Calculated properties

We ran AM05 on Pb3SnS4 (Cmmm) (remark: doubtful: it includes the strain energy of another functional's geometry) and found that its E − E(C2/m order, 42% unlike pairs) is 0.468 meV/atom.
We ran optPBE-vdW on In3AlSb4 (C2/c) (remark: doubtful: it includes the strain energy of another functional's geometry) and found that its E − E(C2/m order, 42% unlike pairs) is 2.657 meV/atom.